Formula & Case & Functional & Result \\
\hline
second transition state in the aqueous cleavage of the Si-N bond of Si(OH)3-NH2 (a cluster model of silicon nitride) by F⁻ & 2 further explicit waters, etchant at 1 mol/L, associative path; at this point: H transfer & B3LYP-D4/C-PCM & Si-N bond distance (bond to the leaving group) 1.858 Å; unsigned wavenumber of the imaginary mode 1015 cm⁻¹ \\
fifth transition state in the aqueous cleavage of the Si-N bond of Si(NH2)2F-NHSiH3 (a cluster model of silicon nitride) by F⁻ & 3 further explicit waters, etchant at 1 mol/L, associative path; at this point: Si-N breaks & B3LYP-D4/C-PCM & Si-N bond distance (bond to the leaving group) 2.475 Å; unsigned wavenumber of the imaginary mode 107 cm⁻¹ \\
the gas-phase protolysis SiH2Cl2 + HN(CH3)2 → SiHCl2N(CH3)2 + H2 & - & ωB97X-D3(BJ) & length of the new silicon–nitrogen bond in the first reaction product 1.69 Å; BO_Mayer(Si–N) of the new bond in product 1 1.24; first product's Hirshfeld charge on silicon 0.37 e; r(H-H) for the newly formed bond in product 2 0.76 Å; MBO(H–H) for the new bond in product 2 1.00 \\
product complex of the gas-phase reaction Si(CH3)3(N(CH3)2) + Si(OH)3(Si(OH)3) → Si(CH3)3(Si(OH)3) + Si(OH)3(N(CH3)2) & singlet; second reactant: a molecular model of an oxygen vacancy, which is an Si-Si bond; surface modeled: silica & ωB97X-D3(BJ) & r(Si–N) for the bond made in the reaction 1.72 Å; silicon-nitrogen bond order from Mayer analysis for the bond that the reaction forms 1.05 \\
second intermediate for Si-N bond breaking in wet etching of silicon nitride by aqueous HF2⁻ (cluster model Si(NH2)2F-NHSiH3) & no further explicit waters, etchant at 1 mol/L, associative path; at this point: adduct & B3LYP-D4/C-PCM & Si-N bond distance (bond to the leaving group) 1.865 Å \\
the fourth transition state in the aqueous cleavage of the Si-N bond of SiF3-NHSiH3 (a cluster model of silicon nitride) by H3PO4 & 3 further explicit waters, etchant at 1 mol/L, associative path; at this point: Si-N breaks and 3 H transfers & B3LYP-D4/C-PCM & Si-N bond distance (bond to the leaving group) 3.396 Å; unsigned wavenumber of the imaginary mode 42 cm⁻¹ \\
the fourth intermediate in the aqueous cleavage of the Si-N bond of Si(NHSiH3)(NH2)2-NHSiH3 (a cluster model of silicon nitride) by acid hydrolysis with H3O⁺ & 3 further explicit waters, etchant at 1 mol/L, associative path; at this point: adduct & B3LYP-D4/C-PCM & Si-N bond distance (bond to the leaving group) 2.018 Å; silicon–oxygen distance in the new bond 1.651 Å; angle θ between the newly formed bond and the bond to the leaving group (LG) 92 deg \\
the transition state of the gas-phase ligand exchange SiH3N(CH3)2 + AlH(CH3)2 → SiH4 + Al(N(CH3)2)(CH3)2 & singlet path & ωB97X-D3(BJ) & length of the breaking Si–N bond 2.01 Å; breaking-bond Si-N MBO 0.56; length of the breaking Al–H bond 1.77 Å; breaking-bond Al-H MBO 0.39; length of the forming Si–H bond 1.65 Å; Si–H Mayer bond order (forming bond) 0.55 \\